Computed values

Within r2SCAN, trigonal LaHfNbO6 (P-31c, no. 163) (-0.5% equibiaxial strain in (0001)) is found to have a static εr of 28.4.
Within r2SCAN, rhombohedral BaSnF6 (R-3m, no. 166) is found to have a static εr of 8.4.
Within r2SCAN, Cs2ZrBrCl5 (Cm) is found to have a static εr of 7.3.
Within PBEsol, MgZnSeS (P1) (-1.2% biaxial strain in the (001) plane) is found to have a static εr of 9.9.
Within r2SCAN, beta-ZrMo2O8 (-0.8% strain applied along the [010] axis) is found to have a static εr of 13.7.
rhombohedral CsK2BiF6 (R3, no. 146) (3 GPa) was studied in r2SCAN, where its static εr equals 5.9.
tetragonal ZnHfN2 (I-42d, no. 122) (ε_biax = +2.4% in the (001) plane, all other strains zero) was studied in PBEsol, where its static εr equals 12.8.
Within PBEsol, tetragonal ordered K2Te0.5Se0.5 (P4/mmm, no. 123) is found to have a static εr of 6.2.
tetragonal Ag2AuTlTiTe4 (P-42m, no. 111) was studied in PBEsol (remark: doubtful), where its static εr equals 11.7.
tetragonal FrNa2AsS4 (I-42m, no. 121) (+2.25% equibiaxial strain in (100)) was studied in r2SCAN, where its static εr equals 7.0.
rhombohedral Sc2YAlO6 (R-3, no. 148) was studied in PBEsol, where its static εr equals 15.9.
Within PBEsol, orthorhombic CuAlSTe (I2_12_12_1, no. 24) (remark: doubtful) is found to have a static εr of 10.9.
cubic ordered K0.25Na1.75Se (P-43m, no. 215) was studied in PBEsol, where its static εr equals 7.7.
Within PBEsol, rhombohedral Rb3Ag3Sb2 (R-3m, no. 166) is found to have a static εr of 13.1.
tetragonal SrCdF4 (I4_1/a, no. 88) was studied in r2SCAN, where its static εr equals 7.9.
hexagonal La2O3 (P-3m1) (-3% uniaxial strain along [11-20]) was studied in r2SCAN, where its static εr equals 25.4. When unstrained La2O3 (P-3m1) is measured, the static permittivity is 30 (approximate value).